Computed values

compound	case	functional	remark	total energy relative to AbA Bc stacking [meV per unit cell]	vdW gap d_vdW (atomic plane to atomic plane) [Å]	out-of-plane potential difference (top minus bottom, in vacuum) [mV]
bilayer of boron phosphide on WSSe (S-W-Se from the bottom) midway between AbA Bc and AbA Ca stacking	stacking notation starts at the bottom, capitals mark anions, common in-plane lattice imposed on the layers	r2SCAN+rVV10	not checked against measurements	26.47	3.648	796.2